Calculated properties

According to PBEsol, a single Ru adatom on Cu(100) with Ir in a quarter of its top layer (remark: the same calculation in r2SCAN+rVV10 missed its lab check on metal adatoms; the adatom is metastable, as it's lower once it enters or rearranges the surface; the added element's arrangement is assumed) has an atomic adsorption energy with respect to the isolated atom (negative means binding) of -5.355 eV.